compound	system	functional	remark	+2/+1 trap level above the valence band edge of amorphous In3GaZn2O8 [eV]	+1/0 trap level above the valence band edge of amorphous In3GaZn2O8 [eV]
O vacancy decorated with NH near the interface of amorphous Al2O3 on amorphous In3GaZn2O8	0.4 Å deep in a-In3GaZn2O8, measured from interface 1	HSE06 hybrid DFT	one site in one model; a metastable level; the glass itself may hold the carrier; this method missed its lab check	2.05	0.87